DFT results

| Formula | Space group | Case | Method | Result |
|---|---|---|---|---|
| W2GeSi3 | P2/m | +1.12% shear strain between [001] and [010] | DFT-r2SCAN | average distance from each atom to its closest neighbor 2.587 Å; min. Ge–1NN distance 2.637 Å; distance from germanium to the furthest atom in its first coordination sphere 2.725 Å |
| CrWO$_{6}$ | Cmm2, orthorhombic | applied [010]–[001] shear of +5.4% | DFT-PBE | average distance from each atom to its closest neighbor 1.715 Å; min. W–1NN distance 1.773 Å; distance from tungsten to the furthest atom in its first coordination sphere 2.165 Å |
| Co$_{2}$FeAl | P4/mmm, tetragonal | at the lattice parameters of BeFeCo$_{2}$ | DFT-PBEsol | average distance from each atom to its closest neighbor 2.332 Å; mean distance d$_{avg}$ of the 8 nearest atoms from the Al site 2.332 Å |
| GeS (germanium(II) sulfide) | - | ultrathin sheet | DFT (LDA) | average distance from each atom to its closest neighbor 2.362 Å; height difference Δz between the highest and lowest atoms 2.404 Å; a 3.713 Å; b lattice parameter 3.959 Å; mean distance d$_{avg}$ of the 5 nearest atoms from the Ge site 2.651 Å |
| Si3Ge2Sn | P3m1 | +2.25% uniaxial strain along [1-100], other dimensions held | DFT-PBEsol | average distance from each atom to its closest neighbor 2.442 Å; min. Ge–1NN distance 2.404 Å; distance from germanium to the furthest atom in its first coordination sphere 2.654 Å |
| Hg2SeTe | P-4m2 | +1.8% shear strain between [110] and [001] | DFT-PBE | average distance from each atom to its closest neighbor 2.770 Å; min. Te–1NN distance 2.849 Å; distance from tellurium to the furthest atom in its first coordination sphere 2.862 Å |
| ordered Cd$_{0.5}$Hg$_{0.5}$Te | R3m, rhombohedral | uniaxial strain ∥ [1$\bar{1}$00]: -1.5%, transverse dimensions constant | DFT-PBEsol | average distance from each atom to its closest neighbor 2.800 Å; min. Hg–1NN distance 2.803 Å; distance from mercury to the furthest atom in its first coordination sphere 2.813 Å |
| CoClI | - | ultrathin sheet | DFT-PBEsol | average distance from each atom to its closest neighbor 2.495 Å; height difference Δz between the highest and lowest atoms 2.817 Å; a 3.646 Å; mean distance d$_{avg}$ of the 6 nearest atoms from the Co site 2.541 Å |
| Ba3ZrHf2O9 | P4/mmm | on the lattice of Ba3ZrTi2O9 | DFT-PBEsol | average distance from each atom to its closest neighbor 2.195 Å; mean distance d$_{avg}$ of the 6 nearest atoms from the Hf site 2.028 Å |
| BaCaSn2O6 | P4/mmm | on the lattice of BaCaTi2O6 | DFT-PBEsol | average distance from each atom to its closest neighbor 2.102 Å; mean distance d$_{avg}$ of the 6 nearest atoms from the Sn site 1.953 Å |
| CdHgZn2S4 | P3m1 | +2% biaxial strain in the (10-10) plane, other dimensions held | DFT-PBEsol | average distance from each atom to its closest neighbor 2.404 Å; min. Cd–1NN distance 2.512 Å; distance from cadmium to the furthest atom in its first coordination sphere 2.550 Å |
| Cr2O3 | R-3c | +2.25% uniaxial strain along [11-20], other dimensions held | DFT-PBEsol | average distance from each atom to its closest neighbor 1.950 Å; min. O–1NN distance 1.949 Å; distance from oxygen to the furthest atom in its first coordination sphere 2.011 Å |